Formula, Symmetry, System, Functional, Remark, Result
In3GaSbAs3, Amm2, (100)-plane biaxial strain: +1.2%, PBEsol, without LO-TO splitting, highest phonon wavenumber at q = 0 (without LO–TO splitting) 224 cm^-1
intermetallic AlPt2In, Cmcm, -, SevenNet-0 (machine-learned potential), -, enthalpy of formation -0.72 eV/atom